formula  case  method  remark  ¹⁷⁷Hf isotropic hyperfine parameter a_iso [MHz]  ¹⁷⁷Hf anisotropic hyperfine parameter b (A∥ = a + 2b) [MHz]
monoclinic hafnium oxide  C(O), charge +3, spin 1/2, on the O site with 3 Hf at a mean 2.08 Å, about C1 symmetry, nucleus: Hf with 6 O at 2.06 to 2.19 Å and 1 C at 2.31 Å, 2.31 Å from the atom with the most spin  r²SCAN on HSE06 geometries  the isotropic part lacks core polarization  16.6  10.6